First-principles data

DFT (r2SCAN) run on ScTaP2 (scandium tantalum phosphide) [R-3m] finished: density of states within about 0.2 eV of the Fermi level = 0.348 states/eV per atom, mean Fermi velocity = 5.493 10⁵ m/s
hybrid DFT (HSE06) run on intermetallic MnFe2Ga [Fm-3m] (remark: not the ground state; doubtful) finished: volume = 14.2 Å³ per atom
DFT (PBEsol) run on intermetallic Lu3RhNi2 [P4/mmm] finished: lowest optical phonon at the zone centre (negative if imaginary) = 59.53 cm⁻¹
DFT (PBEsol) run on intermetallic TaAgAl2 [P4/mmm] (remark: doubtful) finished: Drude plasma energy (along c) = 4.144 eV
DFT (r2SCAN) run on Ga3BN3As [P3m1] finished: volume = 12.9 Å³ per atom
DFT (r2SCAN) run on ZrGeSiN4 [Imma] finished: volume = 10.7 Å³ per atom
DFT (PBEsol) run on Pb2HgZnS4 (lead mercury zinc sulfide) [P3m1] finished: volume = 27.2 Å³ per atom
MACE-MPA-0 (machine-learned potential) run on intermetallic ScPtPdIn [F-43m], -2.4% biaxial strain in the (111) plane finished: energy relative to the unstrained cell = 15.98 meV/atom, mean in-plane stress, positive in tension = -6.147 GPa
DFT (LDA) run on MgBaTeSe [Pm] finished: hole mass (harmonic mean over directions) = 0.273 m_e, energy of mixing from BaMgTe2 and BaMgSe2 in the R3m structure = 28.69 meV/atom
MACE-MPA-0 (machine-learned potential) run on intermetallic Ta4W3Al [Pmmm] (remark: without LO-TO splitting) finished: highest zone-center phonon = 290 cm⁻¹
DFT (PBEsol) run on SrCa3Ge2O8 [Pm] finished: hole mass (harmonic mean over directions) = 2.191 m_e, shear modulus (Hill average) = 68.35 GPa, Young's modulus (Hill average) = 174.8 GPa, Poisson's ratio (Hill average) = 0.279, longitudinal speed of sound in a polycrystal = 6.885 km/s
rev-vdW-DF2 run on CsCuC2 [P4/mmm] finished: calculated smallest direct gap = 1.651 eV
BEEF-vdW run on InSiTe2S [C2] (remark: doubtful) finished: electron effective mass = 0.14 electron masses
PET-MAD-S 1.6 (machine-learned potential) run on LaAgSi [I41md], +2.4% biaxial strain in the (001) plane, other dimensions held finished: lowest optical phonon at the zone centre (negative if imaginary) = 60.87 cm⁻¹
PBEsol+D3(BJ) run on GaBiO4 (gallium bismuth oxide) [Cmmm] (remark: without LO-TO splitting) finished: highest zone-center phonon = 696 cm⁻¹
DFT (PBEsol) run on intermetallic ScTiAu2 [P4/mmm] finished: volume = 17.8 Å³ per atom
HSE12s run on copper(II) selenide [Pmmn], on the lattice of CuTe finished: density of states within about 0.2 eV of the Fermi level = 0.453 states/eV per atom
hybrid DFT (HSE06) run on intermetallic LiNbPtCd [F-43m] finished: calculated band gap = 1.03 eV
r2SCAN+D3(BJ)-ATM run on KBiSe2 [R3m], at 1.5 GPa finished: mean electronic relative permittivity = 8.156, long-wavelength refractive index (mean over directions) = 2.856
DFT (PBEsol) run on intermetallic LaZr2Ir2 [I4/mmm], at 3 GPa (remark: without LO-TO splitting) finished: highest zone-center phonon = 239 cm⁻¹
DFT (r2SCAN) run on Ba3BrCl5 [Amm2] finished: formation energy = -2.88 eV per atom
HISS run on Mg4SnSe2Te3 [R3m] finished: volume = 25.0 Å³ per atom
r2SCAN+rVV10 run on GaBiSe (gallium bismuth selenide) [P2_1/m] finished: volume = 29.6 Å³ per atom
PBEsol+D3(BJ) run on CdRb2F2I2 [I4/mmm], -0.5% biaxial strain in the (001) plane finished: energy relative to the unstrained cell = 0.439 meV/atom, mean in-plane stress, positive in tension = -0.400 GPa